First-principles data

formula; symmetry; system; theory; result; measured
PdNiGeSi; Pmn21, orthorhombic; -; DFT (r2SCAN); "λ 0.299; conduction-electron mean free path at room temperature 10.17 nm"; -
zircon lutetium orthovanadate; -; -; DFT (r2SCAN); "lowest q = 0 optical phonon frequency ν_opt (minus sign if imaginary) 94.55 cm^-1; mean κ_lat (T = 300 K) 7.181 W/(m·K); phonon thermal conductivity perpendicular to the c-axis at room temperature 6.883 W/(m·K); c-axis κ_lat at room temperature 7.779 W/(m·K); isotopically pure lattice thermal conductivity κ_pure at room temperature, averaged over x, y and z 7.188 W/(m·K)"; thermal conductivity 8 W/(m K) (single crystal, along c, undoped, approximate literature average)
ScMoN3; Ama2; +3% biaxial strain in the (100) plane; hybrid DFT (HSE06); "unit-cell edge length a 3.499 Å; b lattice parameter 14.71 Å; lattice constant c 5.223 Å; crystal density 4.518 g/cm^3; ⟨dNN⟩ 1.896 Å; smallest first-neighbour distance of nitrogen 1.766 Å"; -
La3C2; P-3m1, trigonal; -; MACE-MPA-0 (machine-learned potential); volume per atom 25.7 Å^3/atom; -